| compound | symmetry | system | functional | remark | substitution energy E_sub [eV] |
|---|---|---|---|---|---|
| Sb4Te3 | R-3m | Y_{Sb} (6-fold site), 1 in 16 | AM05 | - | -2.91 |
| 6R-tantalum diselenide | - | N_{Se} (site 3 of 4), 1 in 16 | PET-MAD-S 1.6 (machine-learned potential) | doubtful: it includes the strain energy of another functional's geometry | 0.51 |